* elementary step AlCl3F* → AlCl3* + F* at the Al/Rh-terminated (110) surface of RhAl: harmonic transition-state theory on r²SCAN+rVV10//rev-vdW-DF2 (remark: the same calculation in rev-vdW-DF2 missed its lab check on barriers; only an estimate, as no saddle converged) log10(k_1/s⁻¹), forward step, T = 200 °C -0.5, log10(k_1/s⁻¹), forward step, T = 300 °C 1.9, log10(k_1/s⁻¹), forward step, T = 400 °C 3.5, log₁₀(k_−1/s⁻¹), reverse step, per site with θ = 1 for each reacting adsorbate, T = 300 °C 6.3
* amorphous In-Ga-Zn-O (In:Ga:Zn = 1:3:6), O vacancy holding one H (charge 0; as H on metal; the missing O was bonded to 1 Ga and 3 Zn; nearest metals Zn at 1.8 Å, Ga at 1.9 Å, Zn at 2.2 Å, Zn at 2.7 Å and Zn at 3.5 Å): r2SCAN (remark: not checked against measurements; a learned potential made the glass; it may ionize in a larger cell; this form is never the stable one in HSE06) rms width of the whole ESR spectrum from In, Ga and H hyperfine coupling 11.8 mT, standard deviation of the full EPR spectrum due to In, Ga and H hyperfine splittings excluding the largest-contributing nucleus 3.8 mT, fractional spin participation ratio in a supercell of approximately 150 atoms 0.072
* gas-phase dissociation SiEt2 → SiEt + C2H5: r²SCAN-D4//ωB97X-D3(BJ) (remark: not checked against measurements) energy required to break the bond at T = 0 K 2.70 eV
* second transition state for Si–O bond cleavage in the SiO2 cluster model Si(OSiH3)3-OSiH3 by HF and H3O⁺ in aqueous solution, 3 further explicit waters, etchant at 1 mol/L, its parts already together, associative path; at this point: H transfer: ωB97M-V/SMD//B3LYP-D4 Wiberg index of the scissile Si–O bond to the leaving group 0.47, IAO charge on the central Si atom 1.90 e, IAO charge on the leaving O -0.91 e
* amorphous InGaZnO4 quenched at 270 K/ps, O atom (bonded to 1 Ga and 2 Zn at 1.78 to 1.92 Å), quenched sample no. 1, free of defects: r2SCAN (remark: such values missed their lab check; a learned potential made the glass) C_Q (e²qQ/h) of ¹⁷O -4.95 MHz, electric-field-gradient (EFG) asymmetry η 0.88
* Si(001)–Si3N4 interface, N atom (bonded to 3 Si at 1.71 to 1.84 Å; 2.4 Å from the defect's centre; 3.0 Å into the amorphous Si3N4 from the interface) at interstitial H (charge -1; 1.1 Å into the amorphous Si3N4 from the interface) in a stack: PBEsol ΔSCF on HSE06 geometries (remark: atoms' shifts narrowly missed their lab check; one small model of the interface) N 1s CLS vs. the same atom with the defect absent -1.13 eV, contribution of initial-state effects to the nitrogen 1s XPS shift compared with the same atom without the defect -1.10 eV, ΔE_B^final(N 1s), screening term only, vs. the same atom without the defect -0.03 eV
* amorphous In-Ga-Zn-O (In:Ga:Zn = 1:2:1), O atom (bonded to 1 In, 1 Ga and 2 Zn; 3.41 Å from the defect) at an O vacancy holding two H (charge +2; as one H on metal and a hydroxyl; the missing O was bonded to 1 In, 2 Ga and 1 Zn; nearest metals Zn at 1.8 Å, In at 2.0 Å, Ga at 2.4 Å, Ga at 2.8 Å and Ga at 3.2 Å): r2SCAN (remark: not checked against measurements; a learned potential made the glass; includes a lasting rearrangement of the glass; without the cell's charged background, about 0.2 eV higher per unit of positive charge; with the core hole its sign may differ) ΔE_B(O 1s, initial state) with respect to the pristine-film O average 0.00 eV, initial-state O 1s core-level binding energy shift relative to the same atom in the defect-free structure -0.01 eV
* breakdown of BH2N(CH3)2 already adsorbed on molybdenum (321) into N(CH3)2* and BH2*: rev-vdW-DF2 breaking B-N bond distance at the TS 2.25 Å, TS imaginary mode frequency with a frozen slab (absolute value) 307 cm-1, Q_ads^TS (Bader, net) -0.84 e, zero-point energy correction to the forward activation energy -0.11 eV
* bare (-111) surface of monoclinic HfO2, surface Hf atom (bonded to 6 O, and to Cl of the adsorbate; 0.9 Å below the adsorbate-free surface's top heavy atom; one of 2 alike) beside intact adsorbed SiCl4, adsorbate coverage of 0.76 per nm²: r²SCAN ΔSCF on r²SCAN+rVV10 geometries (remark: its lab check passed, but had no case like this; at best metastable, as a reacted form is lower; less sure for a transition metal in a compound) Hf 4f7/2 binding energy shift relative to the substrate peak 0.15 eV, ΔBE_initial(Hf 4f7/2) vs. substrate peak 0.09 eV, Hf 4f7/2 final-state shift vs. the substrate line 0.06 eV
* the aqueous cleavage of the Si-N bond of Si(NH2)3-NHSiH3 (a cluster model of silicon nitride) by water (helped by HF), 3 further explicit waters, etchant at 1 mol/L, associative path: PBE0-D3(BJ)/SMD//B3LYP-D4 (remark: this method missed its lab check; ωB97M-V's Si-N barriers are far below those from measured etch rates) largest free energy barrier at 25 °C measured from the reactants or any preceding minimum 35.5 kJ/mol, base-10 logarithm of the per-bond Eyring rate in s⁻¹ at 25 °C and an etchant concentration of 1 mol L⁻¹ 6.6
* B2 LuZn [Pm-3m], r2SCAN structure: r²SCAN + SOC + Boltzmann transport with a constant mean free path (remark: not checked against measurements) [ρ(B) − ρ(0)]/ρ(0) (orbital, B ⊥ J, mean of three axes, Bλ = 100 T nm) 1.1 %, [ρ(B) − ρ(0)]/ρ(0) (orbital, B ⊥ J, mean of three axes, Bλ = 1000 T nm) 22 %, longitudinal Lorentz-force magnetoresistance Δρ/ρ_0 (three-axis mean, B × mean free path = 100 T nm) 0.19 %, longitudinal Lorentz-force magnetoresistance Δρ/ρ_0 (three-axis mean, B × mean free path = 1000 T nm) 5.4 %
* added Ga atom in a-Si3N4, +2 charge state, Fermi level at the middle of the gap, averaged over supercells using the most stable site in each: r²SCAN+rVV10 on r²SCAN geometries (remark: not checked against measurements; a learned potential made the glass; the guest binds to a flaw of the glass in some cells; the glass settled further in some cells; charge or spin leaves the guest in some cells) E_sol vs. bulk Ga 2.02 eV, formation energy with μ_Ga set to the energy of an isolated Ga atom -1.01 eV
* interstitial O in amorphous In-Ga oxide (In:Ga = 1:1), at a site where it rests at charge 0 as a peroxide ion, with O bonded to In at 2.17 Å, In at 2.19 Å, and O bonded to Ga at 1.96 Å, Ga at 2.20 Å, In at 2.29 Å: r2SCAN (remark: a learned potential made the glass; not checked against measurements, and a related check on crystals missed; one site in one model) charge-state transition level (0/2−) referenced to the VBM 0.93 eV
* amorphous In-Ga-Zn-O (In:Ga:Zn = 2:1:1), O atom (bonded to 2 In and 1 Zn; 1.97 Å from the defect) at interstitial H (charge -1; as a hydroxyl; nearest metals Ga at 2.4 Å, In at 2.7 Å, In at 2.9 Å, Zn at 2.9 Å and In at 3.1 Å): r2SCAN (remark: not checked against measurements; a learned potential made the glass; the structure isn't a minimum in HSE06; it may ionize in a larger cell; metals trap two of the electrons, and in HSE06 such forms are almost never as stable as charge +1; includes a lasting rearrangement of the glass; without the cell's charged background, about 0.2 eV higher per unit of positive charge; with the core hole its sign may differ) ΔE_B(O 1s, initial state) with respect to the pristine-film O average -0.23 eV, initial-state O 1s core-level binding energy shift relative to the same atom in the defect-free structure 0.09 eV
* adlayer of RuCp on Ru(10-11), 0.93 nm² surface supercell: optB88-vdW//rev-vdW-DF2 (remark: not checked against measurements) adlayer formation energy per adsorbate at 1.1/nm², with bulk Ru, gaseous CH4 and gaseous H2 as reference states 4.25 eV, adlayer formation energy per adsorbate at 2.2/nm², with bulk Ru, gaseous CH4 and gaseous H2 as reference states 4.29 eV, adlayer formation energy per adsorbate at 3.2/nm², with bulk Ru, gaseous CH4 and gaseous H2 as reference states 4.35 eV, adlayer formation energy per adsorbate at 4.3/nm², with bulk Ru, gaseous CH4 and gaseous H2 as reference states 4.96 eV
* a Si dangling bond (backed by two Si and one O) near the interface of HfSiO4 on Si(001), 0.6 Å into the Si from interface 2, the lower (001) face of Si against HfSiO4, total charge 0, reaction: Si• + H2 → Si-H + H: r2SCAN (remark: one path at one site in one model; the released atom ends up bonded, not free; the same calculation in HSE06 missed its lab check) forward activation energy 0.74 eV, reverse barrier 1.09 eV, E_FS − E_IS -0.36 eV
* gas-phase dissociative electron attachment e⁻ + LaCl2(SMe) → LaCl(SMe)⁻ + Cl: B2GP-PLYP-D3(BJ)//ωB97X-D3(BJ) (remark: not checked against measurements) reaction threshold energy from thermochemistry at 0 K 4.19 eV
* the gas-phase dissociative ionization e⁻ + ZrCl(OMe)3 → Zr(OMe)3 + Cl⁺ + 2 e⁻: r²SCAN-D4//ωB97X-D3(BJ) (remark: not checked against measurements) reaction threshold energy from thermochemistry at 0 K 18.20 eV
* hexagonal La2O3, migration of the Ga_La–V_La pair, path: the lowest for long-range travel within one plane, charge -3: r2SCAN (remark: not checked against measurements) activation barrier for hopping 1.50 eV
* electron-impact ion-pair formation from gas-phase ScH2(OH) yielding ScH2⁺ and OH⁻: B2GP-PLYP-D3(BJ)//ωB97X-D3(BJ) (remark: not checked against measurements; a ground state's spin is unsure) reaction threshold energy from thermochemistry at 0 K 10.68 eV
* 4H-SiC, As_Si, polytype 4H, cubic (k) Si site, charge state +1, N_def = 1E20 cm^-3, carrier scattering of phonons omitted: r²SCAN + T-matrix and Boltzmann transport (remark: this method missed its lab check on dopants that give free carriers; the defect's scattering is probably a little low) κ_lat perpendicular to c at room temperature 238 W/mK, lattice thermal conductivity along the c axis at room temperature 209 W/mK
* gas-phase bond fission of GaClBr yielding GaCl + Br: PBE0-D3(BJ)//ωB97X-D3(BJ) (remark: not checked against measurements) energy required to break the bond at T = 0 K 1.61 eV
* bare TiN(100) slab, tricarbonyl(1,3-cyclohexadiene)ruthenium adsorbed on a full inhibitor layer of pyridine (bound by pyridine → C5H4N* + ½ H2; 4.5 per nm²), less one molecule per cell,, 1.78 nm² supercell, gas pressure 10 Pa: transition-state theory on r²SCAN+rVV10 (remark: not checked against measurements; with estimated vibrations) log10(equilibrium coverage) of the molecularly adsorbed species at 250 °C, as a fraction of sites and with reactions neglected -9.5
* adsorbate-free Ge(001)-(2×1), reaction BH3(g) → BH2* + H* (dissociative adsorption; BH2 goes to the Ge atom and H to the Ga atom) at the two atoms of one dimer (bare Ge and bare Ga), surface cell area 2.56 nm²: rev-vdW-DF2//r²SCAN+rVV10 (remark: not checked against measurements) reactant adsorption energy (negative if bound) -1.28 eV, reaction energy with the separated reactants as the zero of energy, to the product -0.73 eV, ΔE_rxn from the separated reactants to the product, at the most favourable site found -1.21 eV